First-principles data

TaNb4 in I4/mmm, tetragonal
functional: DFT (PBEsol)
V/N: 17.5 Å³ per atom

Sc3Pt2Ga in P4/mmm
functional: DFT-LDA
V/N: 17.1 Å³ per atom

La4Si3GeO14 in Pm, monoclinic
functional: MACE-MPA-0 (machine-learned potential)
remark: without LO-TO splitting
highest-frequency Γ mode without LO–TO splitting: 963 cm^-1

Pb4SeTe3 in P4/mmm, -1.5% biaxial strain in the (110) plane
functional: r2SCAN meta-GGA
strain energy E_s: 6.116 meV/atom
⟨σ_∥⟩ (tension positive): -2.029 GPa